According to DFT-r2SCAN, bcc Fe (Im-3m) has a density of states within about 0.2 eV of the Fermi level of 0.749 states/eV per atom, a mean Fermi velocity of 4.411 10⁵ m/s, a spin polarisation near the Fermi level of -67.59 %, a shear modulus (Hill average) of 66.58 GPa, a Young's modulus (Hill average) of 177.7 GPa and an elastic constant C11 of 227.3 GPa. In experiments on it, the shear modulus is 81.4 GPa (α), the Young's modulus is 211 GPa (ferrite (bcc), 293 K, dynamic technique) and the C11 is 237 GPa (α, bcc, single crystal, 298 K).

At the PET-OMat-S (machine-learned potential) level, Sc5In3N8 (Pmm2) shows a volume of 12.1 Å³/atom.

At the PBE+D3 level, Al₃NP₂ (C222) (remark: doubtful: so small a gap may close between the k-points) shows a calculated band gap of 0.06 eV.

According to DFT-PBE, dipotassium selenide (K₂Se) (P6₃/mmc) (at 0.5 GPa) (remark: without LO-TO splitting) has a highest zone-center phonon of 168 cm-1.

According to DFT-PBEsol, MnFe₂Ni₃ (C2/m) has a lattice constant a of 10.50 Å, a lattice constant b of 3.498 Å, a lattice constant c of 7.882 Å, a density of 8.774 g/cm³, a mean distance to the nearest neighbour of 2.451 Å and a β of the conventional cell of 116.3 °.

At the GFN1-xTB (tight binding) level, TiPtSe₄ (P-3m1) (remark: doubtful: it relaxed to a cell whose proportions differ from the given one's by over 8%; without LO-TO splitting) shows a highest zone-center phonon of 239 cm-1.

According to HSEsol, C (Fd-3m) has a calculated band gap of 5.25 eV. When it is measured, the band gap is 5.6 eV (diamond).

According to DFT-PBEsol, HfZrCN (P3m1) (remark: doubtful: it includes the strain energy of another functional's geometry) has a formation energy of -1.46 eV/atom.

At the PET-MAD-S 1.6 (machine-learned potential) level, HfTi₃ (Imm2) shows a volume of 18.8 Å³/atom.

According to DFT (LDA), Hf₂TiS₆ (P-3m1) has a calculated smallest direct gap of 0.305 eV.

At the DFT-PBE level, CaCo₄O₈ (R-3m) (+2% uniaxial strain along [0001], other dimensions held) shows a magnetic moment of 0.15 μB/atom.

At the DFT-r2SCAN level, Zn4HfSnO8 (P2/m) (on the lattice of Cd4HfSnO8) shows a calculated smallest direct gap of 1.804 eV.

At the PET-OMat-S (machine-learned potential) level, VNiSi (F-43m) (remark: without LO-TO splitting) shows a highest zone-center phonon of 335 cm-1.

At the DFT (LDA) level, tetragonal rutile vanadium(IV) oxide (-1% uniaxial strain along [001]) shows a density of states within about 0.2 eV of the Fermi level of 0.716 states/eV per atom, a spin polarisation near the Fermi level of 25.86 % and a largest spin moment on one atom of 0.583 μB.

At the DFT (LDA) level, TaNbSi₂C₄ (P3m1) (P3m1 order with 20% unlike pairs) shows a calculated band gap of 0.00 eV.

According to DFT-r2SCAN, Ge₄ScBi₃Te₁₀ (Pm) (+0.75% biaxial strain in the (001) plane) has a longest distance from Bi to its first shell of neighbours of 3.637 Å and a strain normal to the (001) plane of -0.358 %.